Calculated properties

The point defect Pd(i) in c-Si (N_defect = 1E+20 cm-3, zero defect charge) was studied in HSE06 (partly with r²SCAN force constants) + T-matrix and Boltzmann transport (remark: the same calculation in r2SCAN missed its lab check; rough, as an atom is too loosely held to be harmonic), where its average phonon-defect scattering rate at 1 THz equals 46 ns⁻¹, its average phonon-defect scattering rate at 1.5 THz equals 20 ns⁻¹, its average phonon-defect scattering rate at 2 THz equals 11 ns⁻¹, its average phonon-defect scattering rate at 3 THz equals 18 ns⁻¹, its average phonon-defect scattering rate at 4 THz equals 67 ns⁻¹ and its average phonon-defect scattering rate at 6 THz equals 97 ns⁻¹. Within HSE06 (partly with r²SCAN force constants) + T-matrix and Boltzmann transport, Y on B's site in cubic BAs in F-43m (charge +2, Y relaxed off the site, no free-carrier scattering, 1e20 defects/cm³) (remark: the same calculation in r2SCAN missed its lab check on dopants that give free carriers; rough, as its electronic state depends on the k-points; the force constants are rough) is found to have an average phonon-defect scattering rate at 1.5 THz of 9.1 ns⁻¹, an average phonon-defect scattering rate at 2 THz of 380 ns⁻¹, an average phonon-defect scattering rate at 3 THz of 79 ns⁻¹, an average phonon-defect scattering rate at 4 THz of 140 ns⁻¹, an average phonon-defect scattering rate at 6 THz of 110 ns⁻¹ and an average phonon-defect scattering rate at 8 THz of 120 ns⁻¹.